Simulation summary

r²SCAN+rVV10 gives α-In2Se3 monolayer (octahedral In down) contacted by NbSe2 a unrelaxed work of separation of 0.257 J/m², a spacing of 3.36 Å, a work function of the contact of 5.79 eV and a change of vacuum level on adding the sheet of -1.39 eV.
r²SCAN+rVV10 gives HfSe2 monolayer contacted by Ca2N a unrelaxed work of separation of 1.75 J/m², a spacing of 2.51 Å, a work function of the contact of 3.57 eV and a change of vacuum level on adding the sheet of 1.12 eV.